Calculated properties

Formula; Case; Theory; Remark; Result
H-terminated Si(111) with one H per top-layer Si atom; "etch step (*Si)2SiF2 + HF(g) + NH3(g) → (*Si)SiF3 + *SiH + NH3(g) (HF breaking the Si-Si back bond, with NH3 as the proton's relay; once the site has reacted with 1 HF), 1.15 nm² cell"; HSE06-D3(BJ)//r²SCAN+rVV10; not checked against measurements; "co-adsorption energy of both molecules before reaction (negative if bound) -0.93 eV; overall reaction energy, separated reactants to separated products -1.03 eV; reaction energy with products still adsorbed, relative to the separated reactants -1.22 eV; desorption energy (E_des) of the gas-phase product 0.19 eV"
α-cristobalite SiO₂(101) slab terminated by 4.9 single Si–OH groups per nm² of surface; "etch step (*NH)(*O)2SiF + HF(g) + HF(g) → (*NH)(*O)SiF2 + *OH + HF(g) (HF breaking the Si-O back bond, with a second HF as the proton's relay; NH in place of one of the site's O neighbours), 1.63 nm² cell"; rev-vdW-DF2//r²SCAN+rVV10; not checked against measurements; "co-adsorption energy of the two reactant molecules (negative if bound) -1.16 eV; overall reaction energy (isolated reactants to isolated products) 0.22 eV; energy of reaction for the most favourable site examined, with reactants and products at infinite separation -0.33 eV; relative energy of the adsorbed product state (separated reactants = 0) -0.24 eV"